Computed values

compound, system, functional, remark, result
"Cl-Si(100) surface (2×1, 1 Cl on each dimer atom)", "etch step (*Ge)(*Si)(*SiCl)SiCl + HCl(g) → (*Ge)(*SiCl)SiCl2 + *SiH (HCl breaking the Si-Si back bond; Ge in place of one of the site's Si neighbours), in-plane cell area of 1.18 nm²", r2SCAN+rVV10, -, zero-point correction to the activation barrier (from the adsorbed state) -0.04 eV; zero-point correction to the transition-state energy (relative to the separated reactants) -0.03 eV; zero-point correction to the adsorption energy before reaction 0.01 eV; zero-point correction to the reaction energy (from the separated reactants to the product) 0.06 eV
unmodified (001) face of monoclinic-phase WO3, "etch step HF(g) → F (on 1 W) + H (on 1 O) (HF splitting its H-F bond, starting over W and O), cell area 1.08 nm²", r2SCAN+rVV10, -, zero-point correction to the activation barrier (from the adsorbed state) -0.08 eV; zero-point correction to the transition-state energy (relative to the separated reactants) 0.00 eV; zero-point correction to the adsorption energy before reaction 0.08 eV; zero-point correction to the reaction energy (from the separated reactants to the product) 0.13 eV
α-cristobalite SiO2(101) with 4.9 F per nm², "ligand transfer F* + AlCl3 → Cl* + AlFCl2, which hands Cl to a top Si atom (originally bonded to 3 O and 1 F), 1.63 nm² cell", r2SCAN+rVV10, -, zero-point correction to the activation barrier (from the adsorbed state) -0.01 eV; zero-point correction to the transition-state energy (relative to the separated reactants) 0.01 eV; zero-point correction to the adsorption energy before reaction 0.02 eV; zero-point correction to the reaction energy (from the separated reactants to the separated products) -0.01 eV
"clean Si0.75Ge0.25(001)-2×1, strained to the lattice of Si (−1.0%)", "reaction SiH3CH3(g) → SiH2CH3* + H* (dissociative adsorption) at the two atoms of one dimer (bare Si and bare Si), 2.36 nm² cell", r2SCAN+rVV10, one random arrangement of the alloy, zero-point correction to the activation barrier (from the adsorbed state) -0.02 eV; zero-point correction to the transition-state energy (relative to the separated reactants) 0.01 eV; zero-point correction to the adsorption energy before reaction 0.03 eV; zero-point correction to the reaction energy (from the separated reactants to the product) 0.04 eV
clean Si(001)-2×1 with a single P atom immediately beneath the site, "reaction BH3(g) → BH2* + H* (dissociative adsorption) at the two atoms of one dimer (bare Si and bare Si), surface supercell of 2.36 nm²", r2SCAN+rVV10, the saddle covers only a later part of the step, zero-point correction to the activation barrier (from the start of the path) -0.04 eV; zero-point correction to the transition-state energy (relative to the separated reactants) 0.06 eV
"Si0.5Ge0.5(100)-(2×1), with one F on each dimer atom", "etch step (*Ge)2GeF2 → the surface without it + GeF2(g) (GeF2 leaving; once the site has reacted with 1 F2), cell area 1.22 nm²", r2SCAN+rVV10, one random arrangement of the alloy, zero-point correction to the activation barrier -0.06 eV; zero-point correction to the reaction energy (to the separated products) -0.08 eV
F-terminated m-HfO2(-111) (18.3 F nm⁻²), "ligand transfer F* + Hhfac → hfac* + HF, which hands hfac to a top Hf atom (originally bonded to 5 F and 3 O), cell area 1.31 nm²", r2SCAN+rVV10, "the starting site has a lower form; the surface is metastable, as it has a lower form", zero-point correction to the activation barrier (from the adsorbed state) -0.05 eV; zero-point correction to the transition-state energy (relative to the separated reactants) 0.00 eV; zero-point correction to the adsorption energy before reaction 0.05 eV; zero-point correction to the reaction energy (from the separated reactants to the separated products) -0.07 eV
"α-Al2O3(0001), hydroxylated, 15.3 bridging OH groups/nm²", "reaction O-H* + O-InMe2* → (O)2InMe* + CH4 (later ligand exchange; following O-H* + InMe3 → O-InMe2* + CH4; the grafted In is bonded to one O and one OH of the surface), surface supercell of 1.37 nm²", r2SCAN+rVV10, -, zero-point correction to the activation barrier -0.14 eV; zero-point correction to the reaction energy (to the separated products) -0.05 eV
"NH2/NH-terminated β-Si3N4(0001) (6.0 NH2 nm⁻², 6.0 NH nm⁻²)", "reaction Hf-N-H* + TaCl5 → Hf-N-TaCl4* + HCl (next cycle's ligand exchange; following N-H* + HfCl4 → N-HfCl3* + HCl and then N-HfCl3* + NH3 → N-HfCl2(NH2)* + HCl and then N-HfCl2(NH2)* + NH3 → N-HfCl(NH2)2* + HCl and then N-HfCl(NH2)2* + NH3 → N-Hf(NH2)3* + HCl; the grafted Hf is bonded to one N and two NH2 of the surface), surface supercell of 1.50 nm²", r2SCAN+rVV10, other bonds change too, zero-point correction to the activation barrier (from the adsorbed state) -0.23 eV; zero-point correction to the adsorption energy before reaction 0.15 eV
otherwise H-covered GaN(0001), "reaction GaH(g) + NH2* → NH(GaH2)* (insertion in a surface bond) at a surface Ga atom, H on three top atoms in four, a neighbouring Ga bears H, 1.05 nm² cell", r2SCAN+rVV10, the surface rearranged as it relaxed, zero-point correction to the activation barrier (from the adsorbed state) -0.18 eV; zero-point correction to the transition-state energy (relative to the separated reactants) -0.06 eV; zero-point correction to the adsorption energy before reaction 0.13 eV; zero-point correction to the reaction energy (from the separated reactants to the product) -0.02 eV
"fluorinated rutile SnO2(110), with 4.7 terminal F and 4.7 bridging F per nm²", "etch step *SnF + *O + HF(g) + H2O(g) → *SnF-F + *O-H + H2O(g) (HF splitting its H-F bond over SnF and O, with H2O as the proton's relay), 1.29 nm² cell", r2SCAN+rVV10, sensitive to the slab's thickness; the saddle covers only a later part of the step, zero-point correction to the activation barrier (from the start of the path) 0.02 eV; zero-point correction to the transition-state energy (relative to the separated reactants) 0.22 eV
"fluorinated monoclinic ZrO2(-111), with 18.0 F per nm²", "ligand transfer F* + Si(CH3)4 → CH3* + SiF(CH3)3, which hands CH3 to a top Zr atom (originally bonded to 5 F and 3 O), 1.33 nm² cell", r2SCAN+rVV10, "other bonds change too; the starting site has a lower form; the surface is metastable, as it has a lower form", zero-point correction to the activation barrier (from the adsorbed state) 0.01 eV; zero-point correction to the transition-state energy (relative to the separated reactants) 0.03 eV
"Br-Ge(100) surface (2×1, 1 Br on each dimer atom)", "etch step (*Ge)2GeBr2 + HBr(g) → (*Ge)GeBr3 + *GeH (HBr breaking the Ge-Ge back bond; once the site has reacted with 1 Br2), in-plane cell area of 1.28 nm²", r2SCAN+rVV10, includes the strain of a crowded layer; one ligand starts as a bridge to another atom; other bonds change too, zero-point correction to the activation barrier (from the adsorbed state) -0.06 eV; zero-point correction to the transition-state energy (relative to the separated reactants) -0.04 eV; zero-point correction to the reaction energy (from the separated reactants to the product) 0.02 eV
"AlN(10-10) with OH on every surface Al and H on every surface N, one per atom", "reaction O-H* + MoO2Cl2 → O-MoO2Cl* + HCl (first ligand exchange), surface supercell of 0.93 nm²", r2SCAN+rVV10, -, zero-point correction to the activation barrier (from the adsorbed state) -0.15 eV; zero-point correction to the transition-state energy (relative to the separated reactants) -0.11 eV; zero-point correction to the adsorption energy before reaction 0.04 eV; zero-point correction to the reaction energy (from the separated reactants to the separated products) -0.11 eV
bare Cu(111), "reaction Et* → CH2=CH2* + H* (ligand's decomposition on a metal; following C2H6 → Et* + H), 0.88 nm² cell", r2SCAN+rVV10, -, zero-point correction to the activation barrier -0.15 eV; zero-point correction to the reaction energy -0.10 eV
"clean Si(001)-2×1, with one Ga atom just under the site", "reaction SiH2Cl2(g) → SiHCl2* + H* (dissociative adsorption) at the two atoms of one dimer (bare Si and bare Si), 2.36 nm² cell", r2SCAN+rVV10, -, zero-point correction to the activation barrier (from the adsorbed state) -0.02 eV; zero-point correction to the transition-state energy (relative to the separated reactants) -0.01 eV; zero-point correction to the adsorption energy before reaction 0.01 eV; zero-point correction to the reaction energy (from the separated reactants to the product) 0.02 eV
Al(111) with 8.2 H per nm² on its terrace, "etch step *AlH2 + *H → AlH3(g) (the Al is an adatom, and takes H from the terrace), 1.10 nm² cell", r2SCAN+rVV10, other bonds change too, zero-point correction to the activation barrier -0.02 eV
4H-SiC(000-1) with bilayer-height steps and H termination away from the reaction site, "reaction PH2* → PH* + H* (decomposition of an adsorbed fragment; the group's H moves to a surface Si atom that is two bonds from its site) at two neighbouring atoms of a step's edge (Si-PH2 and bare Si), surface supercell of 2.62 nm²", r2SCAN+rVV10, -, zero-point correction to the activation barrier -0.10 eV; zero-point correction to the reaction energy -0.02 eV
Nb(110) with 3.3 F per nm² on its terrace, "etch step *NbO + *F → NbOF(g) (the Nb is an adatom, and takes F from the terrace), 1.23 nm² cell", r2SCAN+rVV10, -, zero-point correction to the activation barrier -0.02 eV
clean ruthenium (0001) surface, "reaction Et* + H* → C2H6 (ligand's removal by adsorbed hydrogen; following C2H6 → Et* + H*), surface supercell of 1.01 nm²", r2SCAN+rVV10, -, zero-point correction to the activation barrier -0.01 eV; zero-point correction to the reaction energy (to the separated products) 0.15 eV
"IrO2 (110) surface, no adsorbates", "etch step CH3F(g) → CH3 (on 1 O) + F (on 1 Ir) (CH3F breaking its C-F bond), cell area 1.20 nm²", r2SCAN+rVV10, a structure isn't fully relaxed, zero-point correction to the activation barrier (from the adsorbed state) -0.10 eV; zero-point correction to the transition-state energy (relative to the separated reactants) -0.03 eV